DFT results

| crystal | space group | system | theory | remark | result |
|---|---|---|---|---|---|
| tetragonal HZO (HfZrO4) | I41/amd, #141 | (110) face, 5.3 Å thin film | N12 | - | valence band maximum below the vacuum level 4.07 eV |
| monoclinic SnGeSTe | Pm, #6 | sheet, 1 monolayer | DFT (LDA) | - | cleavage energy 0.60 J m⁻² |
| chalcopyrite silver gallium telluride | - | substitutional Ni impurity at the Ag site, 1/8 substitution | DFT-r2SCAN | - | net μ_spin per cell 1 Bohr magnetons; maximum local spin moment 0.839 Bohr magnetons |
| cubic In2Mg6N (111) surface | Fm-3m, #225 | 10.2 Å thin film | DFT-HSE06 | - | near-Fermi-level density of states (DOS, window half-width ≈ 0.2 eV) 0.376 states/eV per atom |
| orthorhombic sodium thioarsenate (Na3AsS4) | Pmn21, #31 | - | PET-OMAD-S (machine-learned potential) | - | compression modulus 23 GPa |
| orthorhombic Ni4Zr3Si4 | Immm, #71 | - | DFT (LDA) | - | near-Fermi-level density of states (DOS, window half-width ≈ 0.4 eV) 0.420 states/eV per atom |
| triclinic RhLa2CaS2O4 | P-1, #2 | - | DFT-PBEsol | - | formation energy per atom -2.24 eV atom⁻¹ |
| rhombohedral Ga3In2AsSb4 (11-20) surface | R3m, #160 | 8.8 Å thin film | DFT-PBEsol | - | calculated band gap Eg 0.70 eV |
| tetragonal Ga2PtRu | P4/mmm, #123 | neutral antisite Ru on the Ga sublattice, 32-atom simulation cell | TASK | doubtful: the average over energy may be far from the value at the Fermi level itself, and can even change the other way | near-Fermi-level density of states (DOS, window half-width ≈ 0.4 eV) 0.389 states/eV per atom |
| trigonal MoW7Nb2Ta2 | P3m1, #156 | neutral Nb vacancy (14-fold site), 36-atom simulation cell | rMS-RPBEl | - | near-Fermi-level density of states (DOS, window half-width ≈ 0.4 eV) 0.558 states/eV per atom |
| monoclinic Cd3Mg2SSe4 | Cm, #8 | - | DFT-PBEsol | - | atomic volume 26.6 Å^3/atom |
| Ag2HgSnS2Se2 | C2 | - | PBE0 | - | calculated largest Eg near the Fermi energy 1.347 eV; calculated HOMO-LUMO gap 1.347 eV |